crystal & symmetry & theory & unscreened Drude plasma frequency ħω_p [eV] & minimum unscreened plasma energy over polarizations [eV] & position of the lowest plasmon resonance [eV] & −ε′/ε″ (633 nm) & solar absorptance at zero transmittance [%] & visible light transmittance of a 10 nm film [%] \\
\hline
CaPd4Cu2 & I4/mmm & r²SCAN & 4.07 & 3.65 & 7.64 & 0.15 & 42 & 30 \\
Mg-Rh-Cu compound Mg$_3$Rh$_2$Cu$_3$ & Pmmm & r²SCAN & 4.86 & 3.39 & 11.91 & 0.42 & 36 & 28 \\